Crystal & System & Functional & Remark & Standard-state Gibbs free energy change (25 °C) [kJ mol⁻¹] \\
\hline
the aqueous conversion of [ReO3(C6H5O2)(H2O)] (distorted octahedral, singlet, ligand bound by 1 phenolic O and 1 phenolic OH, protonated at coordinated phenolic O) to [ReO3(C6H5O2)] (trigonal bipyramidal, singlet, ligand bound by 1 phenolic O and 1 phenolic OH, protonated at coordinated phenolic O) & balanced by liquid water; ligand, in any protonation state: catecholate & ωB97M-V/SMD//B3LYP-D4 with no outer waters & not checked against measurements & -7.3 \\
aqueous conversion of [Ce(C6H4O2)2(OH)(H2O)]²⁻ (octahedral, doublet, ligand bound by 4 phenolic O) to [Ce(C6H4O2)2(OH)(H2O)]²⁻ (pentagonal pyramidal, doublet, ligand bound by 4 phenolic O) & ligand, in any protonation state: catecholate & ωB97M-V/SMD//B3LYP-D4 with 12 explicit outer waters and a learned potential's vibrations & not checked against measurements; unsure by about 10 kJ/mol & 15.0 \\
aqueous conversion of [MoO(C6H5O7)(H2O)2] (distorted octahedral, doublet, ligand bound by 1 alcohol O and 2 carboxyl O, protonated at carboxyl O) to [MoO(C6H6O7)(OH)(H2O)] (octahedral, doublet, ligand bound by 1 alcohol OH and 2 carboxyl O, protonated at carboxyl O and coordinated alcohol O) & balanced by liquid water; ligand, in any protonation state: citrate & ωB97M-V/SMD//B3LYP-D4 with no outer waters & not checked against measurements & 0.2 \\
the aqueous conversion of [CuI2(H2O)]⁻ (distorted trigonal planar, singlet) to [CuI2(H2O)2]⁻ (tetrahedral, singlet) & balanced by liquid water & ωB97M-V/SMD//B3LYP-D4 with no outer waters & not checked against measurements & 13.5 \\
aqueous conversion of [Sc(C10H12N2O8)(H2O)]⁻ (distorted pentagonal bipyramidal, singlet, ligand bound by 2 amine N and 4 carboxyl O) to [Sc(C10H12N2O8)(H2O)2]⁻ (dodecahedral, singlet, ligand bound by 2 amine N and 4 carboxyl O) & balanced by liquid water; ligand, in any protonation state: ethylenediaminetetraacetate & LC-ωPBE-D3(BJ)/SMD//B3LYP-D4 with no outer waters & not checked against measurements & 12.8 \\
aqueous conversion of [Hf(C7H3NO4)(OH)2(H2O)2] (pentagonal bipyramidal, singlet, ligand bound by 2 carboxyl O and 1 ring N) to [Hf(C7H3NO4)(OH)2(H2O)] (octahedral, singlet, ligand bound by 2 carboxyl O and 1 ring N) & balanced by liquid water; ligand, in any protonation state: dipicolinate & LC-ωPBE-D3(BJ)/SMD//B3LYP-D4 with no outer waters & not checked against measurements & 16.3 \\
aqueous conversion of [MoO(SO4)(OH)(H2O)3] (distorted octahedral, doublet, ligand bound by 1 sulfuryl O) to [MoO(SO4)(OH)(H2O)2] (octahedral, doublet, ligand bound by 2 sulfuryl O) & balanced by liquid water; ligand, in any protonation state: sulfate & LC-ωPBE-D3(BJ)/SMD//B3LYP-D4 with no outer waters & not checked against measurements & 6.0 \\
aqueous conversion of [La(C10H12N2O8)(H2O)3]⁻ (roughly capped square antiprismatic, singlet, ligand bound by 2 amine N and 4 carboxyl O) to [La(C10H12N2O8)]⁻ (octahedral, singlet, ligand bound by 2 amine N and 4 carboxyl O) & balanced by liquid water; ligand, in any protonation state: ethylenediaminetetraacetate & PBE0-D3(BJ)/SMD//B3LYP-D4 with no outer waters & not checked against measurements & -14.3 \\
aqueous conversion of [VF2(OH)2(H2O)2]⁻ (distorted octahedral, triplet) to [VF2(OH)2(H2O)]⁻ (trigonal bipyramidal, triplet) & balancing H2O in the liquid state & PBE0-D3(BJ)/SMD//B3LYP-D4 with no outer waters & not checked against measurements & -16.6 \\
aqueous conversion of [Mn(SO4)(OH)(H2O)4]⁻ (distorted octahedral, sextet, ligand bound by 1 sulfuryl O) to [Mn(SO4)(OH)(H2O)2]⁻ (tetrahedral, sextet, ligand bound by 1 sulfuryl O) & balanced by liquid water; ligand, in any protonation state: sulfate & r²SCAN-D4/SMD//B3LYP-D4 with no outer waters & not checked against measurements & 2.0 \\
the aqueous conversion of [Ti(C2H3O2)(H2O)5]²⁺ (pentagonal bipyramidal, doublet, ligand bound by 2 carboxyl O) to [Ti(C2H3O2)(H2O)5]²⁺ (octahedral, doublet, ligand bound by 1 carboxyl O) & ligand, in any protonation state: acetate & ωB97M-V/SMD//B3LYP-D4 with 12 explicit outer waters and a learned potential's vibrations & not checked against measurements; unsure by about 10 kJ/mol & 1.0 \\
aqueous conversion of [As(C2O4)(OH)2]⁻ (seesaw, singlet, ligand bound by 2 carboxyl O) to [As(C2O4)(OH)2]⁻ (trigonal pyramidal, singlet, ligand bound by 1 carboxyl O) & ligand, in any protonation state: oxalate & r²SCAN-D4/SMD//B3LYP-D4 with no outer waters & not checked against measurements & 2.9 \\
the aqueous conversion of [Ce(C6H5O3)(H2O)6]²⁺ (dodecahedral, doublet, ligand bound by 1 carbonyl O and 1 phenolic O) to [Ce(C6H5O3)(H2O)7]²⁺ (capped square antiprismatic, doublet, ligand bound by 1 carbonyl O and 1 phenolic O) & balanced by liquid water; ligand, in any protonation state: maltolate & PBE0-D3(BJ)/SMD//B3LYP-D4 with no outer waters & not checked against measurements & 8.2 \\
aqueous conversion of [WO(C2O4)3]²⁻ (pentagonal bipyramidal, singlet, ligand bound by 6 carboxyl O) to [WO2(C2HO4)2(C2O4)]²⁻ (octahedral, singlet, ligand bound by 4 carboxyl O, protonated at carboxyl O ×2) & balanced by liquid water; ligand, in any protonation state: oxalate & LC-ωPBE-D3(BJ)/SMD//B3LYP-D4 with no outer waters & not checked against measurements & 23.3 \\
aqueous conversion of [Co(C2H2N3)(C2H3N3)(H2O)4]⁺ (octahedral, quartet, ligand bound by 2 ring N, protonated at ring N) to [Co(C2H2N3)(C2H3N3)(H2O)3]⁺ (trigonal bipyramidal, quartet, ligand bound by 2 ring N, protonated at ring N) & balanced by liquid water; ligand, in any protonation state: 1,2,4-triazole & ωB97M-V/SMD//B3LYP-D4 with no outer waters & not checked against measurements & 12.9 \\
aqueous conversion of [Ru(C2H7NO)(OH)(H2O)4]⁺ (octahedral, singlet, ligand bound by 1 amine N, protonated at alcohol O) to [Ru(C2H7NO)(OH)(H2O)3]⁺ (octahedral, singlet, ligand bound by 1 alcohol OH and 1 amine N, protonated at coordinated alcohol O) & balanced by liquid water; ligand, in any protonation state: ethanolamine & r²SCAN-D4/SMD//B3LYP-D4 with no outer waters & not checked against measurements & 0.4 \\